1. Cu₄Mo₅O₁₇ [#2]: r2SCAN elastic constant (C24) 4.3 GPa, elastic constant (C25) 1.6 GPa, elastic constant (C26) -4.1 GPa, elastic constant (C34) -6.0 GPa, elastic constant (C35) 5.6 GPa, elastic constant (C36) -11.1 GPa